hexagonal Si₃N₄ (101̄0)/WC (101̄1) stack; r2SCAN+rVV10 (remark: an idealized interface; this method failed its lab check); inverse areal capacitance of the interface with ions held fixed: -1.1 m²/F; extra SiO₂-equivalent thickness with electronic screening only: -0.4 Å